compound; symmetry; case; functional; remark; result
LuPb2; I4/mmm; (100) surface, 5.8 Å film; HISS; doubtful: it includes the strain energy of another functional's geometry; surface energy 0.74 J/m²
CuCd2AlS4; I-4; -; DFT-PBEsol; -; mean electron effective mass 0.15 electron masses
Rh2 Sn3; P63/mmc, No. 194; -; r²SCAN+D3(BJ)-ATM; -; formation energy -0.43 eV per atom
β-lutetium disilicate; -; Ta_Lu, 25% Ta; r²SCAN+D3(BJ)-ATM; -; "net spin moment of the cell 2 μB; largest spin moment on one atom 1.032 μB"
C2 Mo1 U1; Pnma, No. 62; -; DFT-PBEsol; -; density of states within about 0.4 eV of the Fermi level 0.922 states/eV per atom
Zr2MoW3O16; P1; -; DFT-r2SCAN; -; "median energy of the optical transitions 7.364 eV; energy of mixing from ZrMo2O8 and ZrW2O8 in the C2/c structure 1.151 meV/atom"
Nb2 S4 Se2 W1; Cm, No. 8; 2D sheet, 1 layer; DFT-r2SCAN; doubtful: it includes the strain energy of another functional's geometry; formation energy -1.01 eV per atom
B20 PdAl; -; Ga_Al, 1 in 16; SevenNet-0 (machine-learned potential); -; substitution energy 0.52 eV
Ir1 Sn1; P-3m1, No. 164; Pt_Ir, 1 in 18; GAM; -; density of states within about 0.4 eV of the Fermi level 0.413 states/eV per atom
Ni2 Si2 Yb1 (100); I4/mmm, No. 139; 3.9 Å film; DFT-PBEsol; -; surface energy 1.79 J/m²
Ag2 Ta3; -; (110)-oriented film, about 7 Å thick, with Au for the outermost Ag; HSE12s; doubtful; density of states within about 0.2 eV of the Fermi level 0.575 states/eV per atom
Ni5 Ti1; -; (010)-oriented film, about 10 Å thick; optB86b-vdW; -; work function 4.82 eV